Calculated properties

According to HSE, bixbyite-type thulium(III) sulfide (remark: 4f levels left out) has a calculated E_g (direct) of 3.19 eV.

According to r²SCAN, InV2Ta in F-43m, no. 216 has an average volume per atom of 16.9 Å^3/atom.

According to r²SCAN+U, Al2MnBe2Li2O7 in P3m1, no. 156 has a total magnetic moment per atom of 0.00 Bohr magnetons per atom.

At the r²SCAN level, SnInNb in P6_222, no. 180 shows an average volume per atom of 23.2 Å^3/atom.

At the r²SCAN level, Mn2CaGeN4 in Cmcm, no. 63 shows a maximum atomic magnetic moment μ_max of 3.14 Bohr magnetons, a saturation magnetisation μ_0M_s of 0.00 T and an energetic preference for ferromagnetism over the lowest-lying alternative ordering of -85 meV per magnetic atom.

At the r²SCAN+U level, AgNi3Fe2O10B2 in Pbam, no. 55 shows a mass density of 5.40 g/cc and a ΔE vs. competing phases of 36 meV atom⁻¹.

At the r²SCAN+rVV10 level, MgRb2Br4 in I4/mmm, no. 139 shows a heat of formation of -1.88 eV per atom.

At the r²SCAN level, MoY3N5 in I4/mcm, no. 140 shows a heat of formation of -1.38 eV per atom.

At the r²SCAN level, a (112)-oriented surface of TiNa8O6 in I-4, no. 82 shows a specific surface energy of 0.42 J/m^2.

According to r²SCAN+rVV10, InGaSb4 in P3m1 has a calculated band gap of 0.00 eV.

According to r²SCAN+rVV10, SnTiY2O6 in P2_1/m, no. 11 has an average volume per atom of 14.8 Å^3/atom.

At the r²SCAN level, the (10-11) surface of Ti2InN in P63/mmc shows an E_vac − E_F of 4.02 eV.

At the r²SCAN level, Ag4NiPa in P2_1/m, no. 11 shows a heat of formation of -0.09 eV per atom.

At the r²SCAN level, Zn4SiN4 in Pbca shows a heat of formation of -0.42 eV per atom.

According to r²SCAN+rVV10, iron(III) selenide (Fe2Se3) in Pmmn, no. 59 has a mass density of 4.88 g/cc and a cohesive energy of 3.90 eV per atom.

According to r²SCAN+rVV10, Mg3SnP2Se2 in P-4m2 has a total magnetic moment per atom of 0.00 Bohr magnetons per atom.